DFT results

According to r²SCAN, the (101) surface of MnCoAl2 [I4/mmm] has an electron work function of 3.8 eV. According to AMSET without the carriers' screening of phonons (r2SCAN's bands fitted to HSE06's, with spin-orbit coupling), tetragonal In2SbP [I-42d] has a polar optical phonon scattering rate of electrons in the pure crystal at 900 K of 22.4 per ps.